First-principles data

HSE06 ΔSCF on r2SCAN+rVV10 geometries run on clean amorphous HfO2, O atom (in C2H3O2; bonded to C, and to Hf of the surface) of reacted acetic acid (split into C2H3O2 (on Hf) and H (on O)), coverage 0.84 per nm² (remark: its lab check passed, but had no case like this; one small patch, and a learned potential made the glass; other products may be lower) finished: O 1s binding energy (referenced to the vacuum level of the adsorbate-free surface, calibrated to one measured line) = 537.08 eV, E_B(O 1s) − E_B(substrate O 1s) = 1.46 eV
r2SCAN ΔSCF on r2SCAN+rVV10 geometries run on fluorinated ZnO(10-10) (wurtzite) with F at 11.9 per nm², O atom (bonded to H and C, and to Zn of the surface; donating an H bond to F) of intact adsorbed iPrOH, coverage 0.75 per nm² (remark: its lab check passed, but had no case like this; the surface is metastable, as it has a lower form; a bond of the surface opens) finished: O 1s binding energy (referenced to the vacuum level of the adsorbate-free surface, calibrated to one measured line) = 539.74 eV, E_B(O 1s) − E_B(substrate O 1s) = 2.56 eV, initial-state part of BE(O 1s) − BE(substrate O 1s) = 0.80 eV, final-state (screening) contribution to the O 1s binding energy shift from the substrate line = 1.76 eV
r2SCAN ΔSCF on r2SCAN+rVV10 geometries run on bare α-Al2O3(1-102), O atom (bonded to H and C, and to Al of the surface) of intact adsorbed acetic acid, coverage 0.82 per nm² (remark: at best metastable, as a reacted form is lower) finished: O 1s binding energy (referenced to the vacuum level of the adsorbate-free surface, calibrated to one measured line) = 538.58 eV, E_B(O 1s) − E_B(substrate O 1s) = 2.56 eV, initial-state part of BE(O 1s) − BE(substrate O 1s) = 2.02 eV, final-state (screening) contribution to the O 1s binding energy shift from the substrate line = 0.54 eV
r2SCAN ΔSCF on r2SCAN+rVV10 geometries run on α-cristobalite SiO2(101) surface with 4.9 single silanol groups per nm², surface O atom (bonded to Si, and to Mo of the adsorbate; 0.4 Å below the adsorbate-free surface's top heavy atom) beside the adsorbed product of the step O-Mo(NtBu)2(NMe2)* + H2S → O-Mo(NtBu)2(SH)* + HNMe2 (earlier: Mo(NtBu)2(NMe2)2 binds at O-H and loses NMe2 as HNMe2), coverage 0.61 per nm² (remark: its lab check passed, but had no case like this; the product may have lower forms) finished: O 1s binding energy (referenced to the vacuum level of the adsorbate-free surface, calibrated to one measured line) = 536.76 eV, E_B(O 1s) − E_B(substrate O 1s) = -1.21 eV, initial-state part of BE(O 1s) − BE(substrate O 1s) = -0.21 eV, final-state (screening) contribution to the O 1s binding energy shift from the substrate line = -1.00 eV